DFT results

Within DFT-PBEsol, Mg2HgSTe2 (P3m1, trigonal) (remark: without LO-TO splitting) is found to have a top optical phonon of 286 cm-1.

Ti6GaSn (P-6m2, hexagonal) was studied in DFT-PBEsol (remark: doubtful), where its density of states within about 0.2 eV of the Fermi level equals 0.821 states/eV per atom.

Within PET-MAD-S 1.6 (machine-learned potential), ordered Sc0.6Al0.4N (R-3m, rhombohedral) (-0.5% uniaxial strain along [0001]) is found to have an energy relative to the unstrained cell of 0.377 meV/atom and a uniaxial stress, positive in tension of -2.442 GPa.

Within DFT-PBEsol, SrPbZr2O6 (Pmm2) (+1.5% uniaxial strain along [010]) is found to have a lattice constant a of 4.104 Å, a lattice constant b of 8.384 Å, a lattice constant c of 4.190 Å, a density of 6.602 g/cm³, a mean distance to the nearest neighbour of 2.153 Å and a shortest distance from O to its first shell of neighbours of 1.995 Å.

Within DFT-PBE, Ni2Mo (P63/mmc, hexagonal) is found to have a mean distance to the nearest neighbour of 2.459 Å, a lattice constant a of 4.693 Å, a lattice constant c of 7.721 Å and a mean distance from the Ni site to its 6 nearest neighbours of 2.358 Å.

Within DFT (LDA), L10 NiCu (remark: doubtful) is found to have a density of states within about 0.2 eV of the Fermi level of 1.075 states/eV per atom.

WTiSSe3 (P3m1) was studied in rev-vdW-DF2, where its energy of formation equals -0.9 eV/atom.

BaAl2 (P4/nmm, tetragonal) was studied in PET-OMAD-S (machine-learned potential), where its energy of formation equals -0.2 eV/atom.